{"compound": "BaCu2Ga5", "space_group": "No. 71", "system": "(010) surface plane, 7.1 Å slab", "method": "r2SCAN+SOC", "density of states within about 0.2 eV of the Fermi energy [states/eV per atom]": 0.321}
{"compound": "Sc3HfPd4", "space_group": "No. 166", "system": "(11-20) surface plane, 6.9 Å slab", "method": "DFT (PBEsol)", "density of states within about 0.2 eV of the Fermi energy [states/eV per atom]": 0.681}
{"compound": "SrMgZnGa2", "space_group": "No. 119", "system": "(100) surface plane, 6.5 Å slab", "method": "hybrid DFT (HSE06)", "density of states within about 0.2 eV of the Fermi energy [states/eV per atom]": 0.490}
{"compound": "Fe2Pd8Ag", "system": "(100) film, about 13 Å thick (on the ordered crystal's own axes), with Ru for the outermost Fe", "method": "OFR2", "density of states within about 0.2 eV of the Fermi energy [states/eV per atom]": 1.117, "spin polarization near the Fermi level [%]": -12.95, "maximum local spin moment [Bohr magnetons]": 3.283}
{"compound": "SrAuP", "space_group": "No. 187", "system": "(11-20) surface plane, 10.6 Å slab", "method": "DFT (PBEsol)", "density of states within about 0.2 eV of the Fermi energy [states/eV per atom]": 0.145}
{"compound": "HfTiN", "space_group": "No. 156", "system": "(11-20) surface plane, 6.2 Å slab", "method": "HSEsol", "density of states within about 0.2 eV of the Fermi energy [states/eV per atom]": 0.523}
{"compound": "MoPd3", "space_group": "No. 166", "system": "(11-20) surface plane, 5.5 Å slab", "method": "DFT (PBEsol)", "density of states within about 0.2 eV of the Fermi energy [states/eV per atom]": 0.986}
{"compound": "ordered NbW0.8Mo0.2", "space_group": "No. 123", "method": "DFT (PBEsol)", "density of states within about 0.2 eV of the Fermi energy [states/eV per atom]": 0.636}
{"compound": "Sr3Cu2Sn4", "space_group": "C2/m", "system": "(110) surface, 8.5 Å film", "method": "vdW-DF-cx", "density of states within about 0.2 eV of the Fermi energy [states/eV per atom]": 0.663}
{"compound": "Ag2CuSnTe4", "space_group": "No. 121", "method": "DFT (r2SCAN)", "density of states within about 0.2 eV of the Fermi energy [states/eV per atom]": 0.478, "Voigt–Reuss–Hill shear modulus [GPa]": 12.69, "VRH-averaged elastic modulus E [GPa]": 34.94, "elastic constant C11 [GPa]": 55.70, "elastic constant C12 [GPa]": 41.07, "elastic constant C13 [GPa]": 42.37}
{"compound": "Ca8RhAg2", "space_group": "No. 12", "system": "(100) surface plane, 8.7 Å slab", "method": "DFT (PBEsol)", "density of states within about 0.2 eV of the Fermi energy [states/eV per atom]": 0.730}
{"compound": "ordered Hf0.5Ti1.5P", "space_group": "No. 107", "system": "(100) surface plane, 5.4 Å slab", "method": "SCAN+rVV10", "density of states within about 0.2 eV of the Fermi energy [states/eV per atom]": 1.298}
{"compound": "NiAuSn6", "space_group": "No. 148", "system": "(10-10) surface plane, 9.2 Å slab", "method": "hybrid DFT (HSE06)", "density of states within about 0.2 eV of the Fermi energy [states/eV per atom]": 0.334}
{"compound": "Heusler NbNi2Ga", "space_group": "Fm-3m", "system": "(110) surface, 6.3 Å film", "method": "vdW-DF-cx", "density of states within about 0.2 eV of the Fermi energy [states/eV per atom]": 0.950}
{"compound": "MgRuIrSn", "space_group": "F-43m", "method": "SG4", "density of states within about 0.2 eV of the Fermi energy [states/eV per atom]": 0.388, "average band velocity magnitude at EF [10⁵ m/s]": 6.574}
{"compound": "La3Al3Si", "space_group": "No. 44", "method": "r2SCAN+SOC", "density of states within about 0.2 eV of the Fermi energy [states/eV per atom]": 0.699}
{"compound": "Au2Sn", "space_group": "I4/mmm", "method": "SOGGA", "density of states within about 0.2 eV of the Fermi energy [states/eV per atom]": 0.252, "average band velocity magnitude at EF [10⁵ m/s]": 11.59}
{"compound": "La2Pd6Al", "space_group": "No. 166", "system": "(0001) surface plane, 17.4 Å slab", "method": "vdW-DF-C09", "density of states within about 0.2 eV of the Fermi energy [states/eV per atom]": 0.319}
{"compound": "ZrNbW2N4", "space_group": "No. 187", "system": "(11-20) surface plane, 5.9 Å slab", "method": "DFT (PBEsol)", "density of states within about 0.2 eV of the Fermi energy [states/eV per atom]": 0.615}
{"compound": "BaRhGe3", "space_group": "No. 107", "system": "(100) surface plane, 9.0 Å slab", "method": "DFT (PBEsol)", "density of states within about 0.2 eV of the Fermi energy [states/eV per atom]": 0.627}
{"compound": "LuPtP", "space_group": "P-6m2", "system": "(11-20) surface, 10.1 Å film", "method": "DFT (LDA)", "density of states within about 0.2 eV of the Fermi energy [states/eV per atom]": 0.342}
{"compound": "MgAg3", "system": "(0001) film, about 7 Å thick, with Zn for the outermost Ag", "method": "DFT (r2SCAN)", "remark": "doubtful", "density of states within about 0.2 eV of the Fermi energy [states/eV per atom]": 0.413}
{"compound": "La3Bi2Te", "space_group": "No. 164", "system": "(11-20) surface plane, 4.6 Å slab", "method": "hybrid DFT (HSE06)", "density of states within about 0.2 eV of the Fermi energy [states/eV per atom]": 0.439}
{"compound": "Pt3Cu4", "space_group": "No. 139", "system": "(100) surface plane, 5.5 Å slab", "method": "BEEF-vdW", "density of states within about 0.2 eV of the Fermi energy [states/eV per atom]": 0.738}
{"compound": "CaY3Bi4", "space_group": "No. 13", "system": "(010) surface plane, 8.8 Å slab", "method": "vdW-DF3-opt2", "density of states within about 0.2 eV of the Fermi energy [states/eV per atom]": 0.439}
{"compound": "Ni2AuZn", "system": "thin (100)-oriented layer, ca. 8 Å thick, in the ordered crystal's own setting, outermost Au sites occupied by Cu", "method": "HSE12s", "remark": "doubtful: the cells may be in different spin or electronic states, so their differences needn't come from the stated change", "density of states within about 0.2 eV of the Fermi energy [states/eV per atom]": 0.257}
{"compound": "Li2UN2", "space_group": "No. 164", "system": "(11-20) surface plane, 3.4 Å slab", "method": "DFT (r2SCAN)", "density of states within about 0.2 eV of the Fermi energy [states/eV per atom]": 0.252, "spin polarization near the Fermi level [%]": 96.03, "maximum local spin moment [Bohr magnetons]": 1.616}
{"compound": "Ti3MnPd4", "space_group": "No. 123", "method": "vdW-DF3-opt1", "density of states within about 0.2 eV of the Fermi energy [states/eV per atom]": 0.639}
{"compound": "Ir3Co", "space_group": "No. 44", "system": "(100) surface plane, 4.0 Å slab", "method": "vdW-DF-C09", "density of states within about 0.2 eV of the Fermi energy [states/eV per atom]": 1.859, "spin polarization near the Fermi level [%]": -15.61, "maximum local spin moment [Bohr magnetons]": 1.838}
{"compound": "Sc2AsTe", "space_group": "No. 166", "system": "(11-20) surface plane, 13.8 Å slab", "method": "DFT (PBEsol)", "density of states within about 0.2 eV of the Fermi energy [states/eV per atom]": 0.517}
{"compound": "CaC12", "space_group": "P6/mmm", "system": "sheet, 1 layer", "method": "rev-vdW-DF2", "density of states within about 0.2 eV of the Fermi energy [states/eV per atom]": 0.192}
{"compound": "Cu5Al", "space_group": "No. 189", "method": "vdW-DF3-opt2", "density of states within about 0.2 eV of the Fermi energy [states/eV per atom]": 0.284}